First-principles data

| crystal | case | method | remark | result |
|---|---|---|---|---|
| AlN(0001), with NH2 on three in four of the top Al atoms and NH3 on the rest, carrying the product of N-H* + RuCp2 → N-Ru(C5H5)* + CpH | reaction Ru(C5H5)* + H2 → RuH* + CpH, supercell area of 1.00 nm² | HSE06-D3(BJ)//r²SCAN+rVV10 | not checked against measurements; a structure isn't fully relaxed; an approximate top, which may be no true saddle; the polar slab has an unscreened field; the reference surface relaxed to a lower form; the saddle covers only part of the step | transition-state energy relative to the adsorbed state 1.72 eV; transition-state energy relative to the separated reactants 1.64 eV |
| amorphous Al2O3 bearing 7.2 fluorine atoms per square nanometer | reaction [C6H6N]H* + Hf(NMe2)4 → [C6H6N]Hf(NMe2)3* + HNMe2 (Hf(NMe2)4 = tetrakis(dimethylamido)hafnium) at a full inhibitor layer of aniline (bound by aniline → aniline*; 0.9 per nm²), 1.11 nm² surface unit cell, gas-phase pressure of 10 Pa | transition-state theory on ωB97M-V//r²SCAN+rVV10 | not checked against measurements; one patch of a glass that a learned potential made; the slab has a lower form; with estimated vibrations | Arrhenius desorption energy E_des of the gaseous product, T = 250 °C 1.02 eV; log10 k_des (k_des in s⁻¹) for the gaseous product at 250 °C 6.4 |
| bare Ru(0001) | tricarbonyl(trimethylenemethane)ruthenium adsorbed on a full inhibitor layer of 1-hexene (bound by BuCHCH2 → C6H11* + ½ H2; 4.4 per nm²), 1.57 nm² cell | rev-vdW-DF2//r²SCAN+rVV10 | not checked against measurements | molecular E_ads, negative for exothermic adsorption -0.44 eV |
| amorphous HfO2 bearing 6.7 fluorine atoms per square nanometer | reaction Mo(CO)6 → Mo(CO)5* + CO, 1.19 nm² surface unit cell, gas-phase pressure of 10 Pa | transition-state theory on rev-vdW-DF2//r²SCAN+rVV10 | this method missed its lab check on sticking probabilities; one patch of a glass that a learned potential made; the slab has a lower form | lg(k_rev/s⁻¹), T = 250 °C 9.5; decadic logarithm of the reaction probability per incident molecule at 250 °C -12.7 |
| clean Cu(111) surface | reaction CoCp(CO)2 → Co(C5H5)(CO)* + CO* (CoCp(CO)2 = dicarbonyl(cyclopentadienyl)cobalt) at a full inhibitor layer of acetic acid (bound by AcOH → C2H3O2* + ½ H2; 6.7 per nm²), less one molecule per cell,, 1.48 nm² surface unit cell, gas-phase pressure of 10 Pa | transition-state theory on r²SCAN+rVV10 | not checked against measurements; the inhibitors move aside, over an unknown barrier; the product can fall back, so it assumes a further step that takes 1 s; with estimated vibrations | log10 of the net rate per site in s⁻¹ at 150 °C, ignoring competing reactions -22.5; log10 of the net rate per site in s⁻¹ at 250 °C, ignoring competing reactions -20.8; log10 of the net rate per site in s⁻¹ at 350 °C, ignoring competing reactions -19.5 |
| amorphous SiO2 with 4.1 OH per 100 Å² of surface | reaction RuCpEt(CO)2 → Ru(C5H5)Et(CO)* + CO (RuCpEt(CO)2 = dicarbonyl(cyclopentadienyl)(ethyl)ruthenium) at a full inhibitor layer of bis(dimethylamino)dimethylsilane (bound by SiMe2(NMe2)2 + H* → SiC4H12N* + C2H7N; 2.1 per nm²), 1.45 nm² surface unit cell, gas-phase pressure of 10 Pa | transition-state theory on ωB97M-V//r²SCAN+rVV10 | not checked against measurements; from a constrained structure, not a true saddle; one patch of a glass that a learned potential made; the slab has a lower form; with estimated vibrations | log10 of the net rate per site in s⁻¹ at 150 °C, ignoring competing reactions -20.2; log10 of the net rate per site in s⁻¹ at 250 °C, ignoring competing reactions -16.5; log10 of the net rate per site in s⁻¹ at 350 °C, ignoring competing reactions -14.0 |
| clean (100)-oriented TiN surface | SiH3(NSi2H6) adsorbed on a full inhibitor layer of butanethiol (bound by BuSH → C4H9S* + ½ H2; 5.6 per nm²), less one molecule per cell,, supercell area of 1.78 nm² | transition-state theory on optB88-vdW//r²SCAN+rVV10 | not checked against measurements; its electronic state is in doubt; the reference layer relaxed to a lower form; with estimated vibrations | log10 of the first-order rate constant for molecular desorption in s⁻¹ at 150 °C 10.7; log10 of the first-order rate constant for molecular desorption in s⁻¹ at 250 °C 11.7; log10 of the first-order rate constant for molecular desorption in s⁻¹ at 350 °C 12.4 |
| amorphous Si3N4 with 4.3 NH2 and 4.3 NH per nm² | tricarbonyl(trimethylenemethane)ruthenium adsorbed on a full inhibitor layer of 1,2-ethanedithiol (bound by ethanedithiol + NH2* → C2H5S2* + NH3; 3.4 per nm²), less one molecule per cell,, 1.16 nm² cell, gas at 10 Pa | transition-state theory on ωB97M-V//r²SCAN+rVV10 | not checked against measurements; one patch of a glass that a learned potential made; the reference layer relaxed to a lower form; the slab has a lower form; with estimated vibrations | common logarithm of the fraction of sites occupied by the intact molecule at equilibrium at 250 °C, disregarding reactions -5.8 |
| (110) face of molybdenum with a half monolayer of atomic oxygen adsorbed in threefold hollow positions (2×1 periodicity) | reaction RuCp2 → Ru(C5H5)* + C5H5* (RuCp2 = bis(cyclopentadienyl)ruthenium), 1.12 nm² surface unit cell, gas-phase pressure of 10 Pa | transition-state theory on rev-vdW-DF2//r²SCAN+rVV10 | this method missed its lab check on sticking probabilities; a higher saddle may lie on the way; the product can fall back, so it assumes a further step that takes 1 s; with estimated vibrations | log10 of the net rate per site in s⁻¹ at 150 °C, ignoring competing reactions -6.2; log10 of the net rate per site in s⁻¹ at 250 °C, ignoring competing reactions -5.0; log10 of the net rate per site in s⁻¹ at 350 °C, ignoring competing reactions -5.6; log10 of the net rate per site in s⁻¹ at 450 °C, ignoring competing reactions -6.6 |
| W native oxide, modeled as a-WO3 with 4.1 OH/nm² | H2 adsorbed on a full inhibitor layer of butylphosphonic acid (bound by BuPO3H2 + OH* → PC4H10O3* + H2O; 1.4 per nm²), supercell area of 1.46 nm² | rev-vdW-DF2//r²SCAN+rVV10 | r2SCAN+rVV10 missed its lab check on layers' densities and losses; one patch of a glass that a learned potential made | molecular E_ads, negative for exothermic adsorption -0.09 eV |
| clean W(110) surface | reaction MoO2Br2 → MoO2Br* + Br*, supercell area of 1.13 nm² | optB88-vdW//r²SCAN+rVV10 | not checked against measurements | energy change of reaction from isolated reactants to adsorbed products -5.06 eV |
| amorphous MoO3 with 4.1 OH per nm² (a model of molybdenum's native oxide) | bis(ethylcyclopentadienyl)ruthenium adsorbed on a full inhibitor layer of acetic acid (bound by AcOH + OH* → C2H3O2* + H2O; 4.1 per nm²), less one molecule per cell,, 1.46 nm² cell | transition-state theory on optB88-vdW//r²SCAN+rVV10 | not checked against measurements; a structure isn't fully relaxed; one patch of a glass that a learned potential made; the reference layer relaxed to a lower form; with estimated vibrations | Arrhenius activation energy of molecular desorption at 250 °C 0.89 eV; log10 of the first-order rate constant for molecular desorption in s⁻¹ at 150 °C 7.6; log10 of the first-order rate constant for molecular desorption in s⁻¹ at 250 °C 9.6; log10 of the first-order rate constant for molecular desorption in s⁻¹ at 350 °C 11.0 |
| clean Rh(111) surface | reaction HfCl4 → HfCl3* + Cl* at a full inhibitor layer of (dimethylamino)trimethylsilane (bound by SiMe3(NMe2) → SiC5H14N* + ½ H2; 2.0 per nm²), less one molecule per cell,, 0.99 nm² surface unit cell, gas-phase pressure of 10 Pa | transition-state theory on r²SCAN+rVV10 | not checked against measurements; r2SCAN+rVV10's magnetism here may be an artefact; the product can fall back, so it assumes a further step that takes 1 s; with estimated vibrations | log10 of the net rate per site in s⁻¹ at 150 °C, ignoring competing reactions 3.8; log10 of the net rate per site in s⁻¹ at 250 °C, ignoring competing reactions 3.3; log10 of the net rate per site in s⁻¹ at 350 °C, ignoring competing reactions 3.0 |
| clean Pt(111) surface | H2O adsorbed on a full inhibitor layer of acetylacetone (enol) (bound by Hacac → C5H7O2* + ½ H2; 2.4 per nm²), supercell area of 1.67 nm² | transition-state theory on optB88-vdW//r²SCAN+rVV10 | r2SCAN+rVV10 missed its lab check on layers' densities and losses | Arrhenius activation energy of molecular desorption at 250 °C 0.29 eV; log10 of the first-order rate constant for molecular desorption in s⁻¹ at 150 °C 12.0; log10 of the first-order rate constant for molecular desorption in s⁻¹ at 250 °C 12.7; log10 of the first-order rate constant for molecular desorption in s⁻¹ at 350 °C 13.1 |